Mg2Mn2Ta2O9 (P-3c1) by r²SCAN+U → net magnetic moment μ 0.0 μB per atom
MnSc₄S₅ (I4/m) by r²SCAN+rVV10 → net magnetic moment μ 0.0 μB per atom
Li₃Ni₄Al₃O₁₀ (Pm) by r²SCAN+U → net magnetic moment μ 0.0 μB per atom
CrVWO₆ (P3̄1c) by DFT-PBE → net magnetic moment μ 0.6 μB per atom
KAu₃Se₂ (P3̄m1) by DFT (r2SCAN) → net magnetic moment μ 0.0 μB per atom
RbNbTe₂ (P6₃/mmc) by DFT-PBE → net magnetic moment μ 0.0 μB per atom
ThNI (P3̄m1) by r²SCAN+rVV10 → net magnetic moment μ 0.0 μB per atom
LaSbSe (Pnma) by r²SCAN+rVV10 → net magnetic moment μ 0.0 μB per atom
Mn₃Al₈O₁₈ (P2/c) by r²SCAN+U (remark: the magnetic order is undecided) → net magnetic moment μ 0.1 μB per atom
YMg₃ (Pm3̄m) by DFT-PBE → net magnetic moment μ 0.0 μB per atom
CrVMo2O6 (R3) by r²SCAN+U+rVV10 (remark: the magnetic order is undecided) → net magnetic moment μ 0.0 μB per atom
Lu₄PtGa₁₂ (Im3̄m) by DFT (r2SCAN) → net magnetic moment μ 0.0 μB per atom